Simulation summary

| crystal | space group | method | valence band effective density of states N_v at room temperature [cm⁻³] | energy separation to the next valence band of the same spin [eV] | ΔE to VB top of opposite spin [eV] |
|---|---|---|---|---|---|
| TiCe₆Si₂S₁₄ | P3 | r2SCAN | 2.8e+20 | 0.00 | 1.72 |